r²SCAN predicts that a substitutional Mg impurity at the Cu site (site 2 of 2) in Ni2Ag2Cu2Al9 in No. 156 (on 1 of 6 sublattice sites) has a cell length a of 4.192 Å, a length of lattice vector c of 15.22 Å, a mean distance between the dopant and its 11 nearest neighbours of 2.725 Å and a lattice volume change on a per-atom basis of 1.720 %.
HSE gives a neutral Al vacancy defect in Ta2WAl in No. 123 (32-site supercell) an average DOS within approximately ±0.4 eV of the Fermi level of 0.473 states/eV per atom.